First-principles data

Formula & Case & Functional & Remark & Result \\
\hline
low quartz (silica) & technetium on the silicon site, defect charge +2, electron spin 1/2, point symmetry ~C2 & r2SCAN on HSE06 geometries & - & total spin population on the O atoms 0.33 electrons; total spin population on the Si atoms 0.01 electrons; total spin population on the Tc atoms 0.65 electrons \\
decomposition of surface-bound CN into carbon and N adatoms on Rh(211) & - & harmonic transition-state theory on r2SCAN+rVV10//rev-vdW-DF2 & the same calculation in rev-vdW-DF2 missed its lab check on barriers; the slab's lower magnetic state isn't used & lg(k_fwd/s⁻¹) at 200 °C -4.7; lg(k_fwd/s⁻¹) at 300 °C -1.6; lg(k_fwd/s⁻¹) at 400 °C 0.6; base-10 logarithm of the per-site reverse rate constant in s⁻¹ at 300 °C and unit coverages -2.9 \\
clean Si(001)-(2×1) surface with Ge as the topmost atomic layer & reaction Sn (second layer) + Ge (top layer) → Sn (top layer) + Ge (second layer) (direct exchange between the top two layers; the two bonded atoms swap places directly, with no adatom or vacancy to help), 2.36 nm² simulation cell & transition-state theory on RPBE//r2SCAN+rVV10 & not checked against measurements; a bare dimer is flat rather than buckled in some state & log10 of k in 1/s for the activated step at a temperature of 400 °C 6.2; log10 of k in 1/s for the activated step at a temperature of 600 °C 7.8; log10 of k in 1/s for the activated step at a temperature of 800 °C 8.8; log10 of k in 1/s for the activated step at a temperature of 1000 °C 9.6 \\
reaction CH3C* → CH2C* + H* on Si-terminated ZrSi2(021) (axes c < a < b) & - & optB88-vdW//rev-vdW-DF2 & the same calculation in rev-vdW-DF2 missed its lab check & activation barrier relative to the adsorbed reactant 0.83 eV \\